## beta-Si3N4, pair made of a N-site vacancy and Si on the N site, charge -3, spin 1/2, on the N site with 3 Si at a mean 1.74 Å and the N site with 3 Si at a mean 1.74 Å, about C1 symmetry, nucleus: Si with 4 N at 1.69 to 1.75 Å, 5.23 Å from the atom with the most spin
DD-PBE0 on HSE06 geometries results
remark: the isotropic part lacks core polarization
isotropic ²⁹Si hyperfine coupling a: -50.2 MHz
axial ²⁹Si hyperfine coupling b (A∥ = a + 2b): -2.21 MHz

## Si-I, pair made of a C interstitial and a Pt substitutional, charge -1, spin 1/2, about Cs symmetry, nucleus: Si with 1 C at 1.81 Å and 3 Si at 2.34 to 2.42 Å, 1.81 Å from the atom with the most spin
HSE06 results
remark: the isotropic part lacks core polarization
isotropic ²⁹Si hyperfine coupling a: 33.9 MHz
axial ²⁹Si hyperfine coupling b (A∥ = a + 2b): -0.78 MHz

## 4H-SiC, F-on-C substitution, 4H polytype, charge 0, spin 1/2, on the quasi-cubic site of C, about Cs symmetry, nucleus: Si with 4 C at 1.89 to 1.90 Å, 2.65 Å from the atom with the most spin, mean of 2 alike
DD-PBE0 on HSE06 geometries results
remark: the isotropic part lacks core polarization
isotropic ²⁹Si hyperfine coupling a: -12.1 MHz
axial ²⁹Si hyperfine coupling b (A∥ = a + 2b): -1.73 MHz

## quartz (SiO2) (P3_221, no. 154), pair made of a H interstitial and an O-site vacancy, charge 0, spin 1/2, about C1 symmetry, nucleus: Si with 3 O at 1.62 to 1.64 Å, with the most spin
r2SCAN on HSE06 geometries results
remark: this charge is never the stable one; the isotropic part lacks core polarization
isotropic ²⁹Si hyperfine coupling a: -1177 MHz
axial ²⁹Si hyperfine coupling b (A∥ = a + 2b): -58.3 MHz